crystal, case, theory, Al 2p3/2 binding energy shift relative to the substrate peak [eV]
"Al₂O₃(0001) (α phase, clean surface)", "surface Al atom (bonded to 3 O, and to N of the adsorbate; 0.3 Å above the adsorbate-free surface's top heavy atom) beside intact adsorbed NH3, θ = 0.73 nm⁻²", PBEsol ΔSCF on r2SCAN+rVV10 geometries, -0.14